* amorphous InGaZnO$_{4}$ cooled from the melt at 270 K/ps, Ga atom (bonded to 4 O; 3.18 Å from the defect) at interstitial H (charge -1; as H on metal; nearest metals Ga at 1.6 Å, Zn at 2.5 Å, Zn at 2.8 Å, Ga at 3.1 Å and Ga at 3.2 Å): r2SCAN (remark: such values missed their lab check; a learned potential made the glass; usually not the lowest form at this charge) ⁷¹Ga quadrupole coupling constant (C_Q) -24.4 MHz, EFG asymmetry parameter η 0.61